Simulation summary

| compound | symmetry | theory | result |
|---|---|---|---|
| In5Ni2Ti | I4/mmm | r²SCAN | plasma frequency ω_p 3.54 eV; Fermi velocity v_F (rms) 4.95 ×10⁵ m/s; figure of merit ρ_0λ 20.5 ×10⁻¹⁶ Ω m²; smallest principal plasma frequency 2.16 eV; maximum plasma energy ħω_p 4.06 eV; electrical resistivity times electron mean free path (ρ·λ) for transport along the best axis 15.8 ×10⁻¹⁶ Ω m² |
| Dy6FeTe2 | P-62m | r2SCAN+rVV10 | plasma frequency ω_p 1.64 eV; Fermi velocity v_F (rms) 1.89 ×10⁵ m/s; figure of merit ρ_0λ 41.3 ×10⁻¹⁶ Ω m²; smallest principal plasma frequency 1.24 eV; maximum plasma energy ħω_p 2.23 eV; electrical resistivity times electron mean free path (ρ·λ) for transport along the best axis 23.0 ×10⁻¹⁶ Ω m² |
| In4Sc3Ti | P4/mmm | r²SCAN | plasma frequency ω_p 3.69 eV; Fermi velocity v_F (rms) 4.97 ×10⁵ m/s; figure of merit ρ_0λ 20.1 ×10⁻¹⁶ Ω m²; smallest principal plasma frequency 2.27 eV; maximum plasma energy ħω_p 4.23 eV; electrical resistivity times electron mean free path (ρ·λ) for transport along the best axis 15.6 ×10⁻¹⁶ Ω m² |
| BaCaGe2Rh2 | P4mm | r2SCAN+rVV10 | plasma frequency ω_p 2.97 eV; Fermi velocity v_F (rms) 4.03 ×10⁵ m/s; figure of merit ρ_0λ 24.2 ×10⁻¹⁶ Ω m²; smallest principal plasma frequency 2.78 eV; maximum plasma energy ħω_p 3.31 eV; electrical resistivity times electron mean free path (ρ·λ) for transport along the best axis 19.3 ×10⁻¹⁶ Ω m² |
| Mo3V4W4 | C2/m | r²SCAN | plasma frequency ω_p 5.93 eV; Fermi velocity v_F (rms) 6.33 ×10⁵ m/s; figure of merit ρ_0λ 9.58 ×10⁻¹⁶ Ω m²; smallest principal plasma frequency 5.25 eV; maximum plasma energy ħω_p 6.90 eV; electrical resistivity times electron mean free path (ρ·λ) for transport along the best axis 7.35 ×10⁻¹⁶ Ω m² |
| TaNiRh2 | P4/mmm | r²SCAN | plasma frequency ω_p 4.23 eV; Fermi velocity v_F (rms) 5.03 ×10⁵ m/s; figure of merit ρ_0λ 15.4 ×10⁻¹⁶ Ω m²; smallest principal plasma frequency 3.72 eV; maximum plasma energy ħω_p 4.46 eV; electrical resistivity times electron mean free path (ρ·λ) for transport along the best axis 13.8 ×10⁻¹⁶ Ω m² |
| Bi2MnTi6 | P-62m | r²SCAN | plasma frequency ω_p 1.76 eV; Fermi velocity v_F (rms) 1.92 ×10⁵ m/s; figure of merit ρ_0λ 32.4 ×10⁻¹⁶ Ω m²; smallest principal plasma frequency 0.84 eV; maximum plasma energy ħω_p 2.80 eV; electrical resistivity times electron mean free path (ρ·λ) for transport along the best axis 13.1 ×10⁻¹⁶ Ω m² |
| Pd2HfIn | Fm-3m | r²SCAN | plasma frequency ω_p 4.66 eV; Fermi velocity v_F (rms) 5.15 ×10⁵ m/s; figure of merit ρ_0λ 12.2 ×10⁻¹⁶ Ω m² |
| CrPd14Te | P4/mmm | r²SCAN | plasma frequency ω_p 3.17 eV; Fermi velocity v_F (rms) 2.28 ×10⁵ m/s; figure of merit ρ_0λ 12.6 ×10⁻¹⁶ Ω m²; smallest principal plasma frequency 3.05 eV; maximum plasma energy ħω_p 3.23 eV; electrical resistivity times electron mean free path (ρ·λ) for transport along the best axis 12.3 ×10⁻¹⁶ Ω m² |
| Rh2AuZn8 | C2/m | r²SCAN | plasma frequency ω_p 4.98 eV; Fermi velocity v_F (rms) 7.95 ×10⁵ m/s; figure of merit ρ_0λ 16.5 ×10⁻¹⁶ Ω m²; smallest principal plasma frequency 4.54 eV; maximum plasma energy ħω_p 5.28 eV; electrical resistivity times electron mean free path (ρ·λ) for transport along the best axis 15.0 ×10⁻¹⁶ Ω m² |
| CaSb2 | P21/m | r2SCAN+rVV10 | plasma frequency ω_p 2.39 eV; Fermi velocity v_F (rms) 5.56 ×10⁵ m/s; figure of merit ρ_0λ 52.8 ×10⁻¹⁶ Ω m²; smallest principal plasma frequency 1.36 eV; maximum plasma energy ħω_p 2.78 eV; electrical resistivity times electron mean free path (ρ·λ) for transport along the best axis 40.4 ×10⁻¹⁶ Ω m² |
| CrNi2Pt3 | Cmmm | r²SCAN | plasma frequency ω_p 2.82 eV; Fermi velocity v_F (rms) 2.05 ×10⁵ m/s; figure of merit ρ_0λ 14.9 ×10⁻¹⁶ Ω m²; smallest principal plasma frequency 2.12 eV; maximum plasma energy ħω_p 3.21 eV; electrical resistivity times electron mean free path (ρ·λ) for transport along the best axis 12.3 ×10⁻¹⁶ Ω m² |
| Mg2Pt9Zr | P4/mmm | r²SCAN | plasma frequency ω_p 4.62 eV; Fermi velocity v_F (rms) 4.19 ×10⁵ m/s; figure of merit ρ_0λ 10.6 ×10⁻¹⁶ Ω m²; smallest principal plasma frequency 3.64 eV; maximum plasma energy ħω_p 5.05 eV; electrical resistivity times electron mean free path (ρ·λ) for transport along the best axis 8.96 ×10⁻¹⁶ Ω m² |
| Ag2Au5InZn2 | P4/mbm | r²SCAN | plasma frequency ω_p 6.43 eV; Fermi velocity v_F (rms) 10.4 ×10⁵ m/s; figure of merit ρ_0λ 12.9 ×10⁻¹⁶ Ω m²; smallest principal plasma frequency 5.93 eV; maximum plasma energy ħω_p 7.32 eV; electrical resistivity times electron mean free path (ρ·λ) for transport along the best axis 10.6 ×10⁻¹⁶ Ω m² |
| Ba3In3Pd | C2/m | r²SCAN | plasma frequency ω_p 2.67 eV; Fermi velocity v_F (rms) 3.54 ×10⁵ m/s; figure of merit ρ_0λ 27.5 ×10⁻¹⁶ Ω m²; smallest principal plasma frequency 1.50 eV; maximum plasma energy ħω_p 3.90 eV; electrical resistivity times electron mean free path (ρ·λ) for transport along the best axis 13.5 ×10⁻¹⁶ Ω m² |
| LiP6Zr5 | C2/m | r²SCAN | plasma frequency ω_p 4.32 eV; Fermi velocity v_F (rms) 6.37 ×10⁵ m/s; figure of merit ρ_0λ 17.6 ×10⁻¹⁶ Ω m²; smallest principal plasma frequency 4.04 eV; maximum plasma energy ħω_p 4.81 eV; electrical resistivity times electron mean free path (ρ·λ) for transport along the best axis 14.6 ×10⁻¹⁶ Ω m² |